Computed values

[r2SCANh] zinc-blende GaAs in F-43m: computed bandgap energy = 1.49 eV; vs observed: band gap 1.42 eV (zincblende, 298 K)
[r2SCAN+D3(BJ)] ordered NbS0.75Se1.25 in P3m1, trigonal, +2.4% uniaxial strain along [1-100]: computed bandgap energy = 0.00 eV
[HSE06] GaZnZrHf in I-4m2, tetragonal: computed bandgap energy = 0.00 eV
[HISS] AgZnMgSrSi2 in Cm, monoclinic: computed bandgap energy = 0.00 eV
[HSE06] Ti4BO in P2/m: computed bandgap energy = 0.00 eV
[evGW@r2SCAN] AlGa2P3 in C222, orthorhombic, on the lattice of Ga2AlAs3: computed bandgap energy = 2.37 eV
[r2SCAN] Al5Ni4Ta2Ge in I4/mmm, tetragonal: computed bandgap energy = 0.00 eV
[HSE06] Ta2Nb4C3N3 in P3m1: computed bandgap energy = 0.00 eV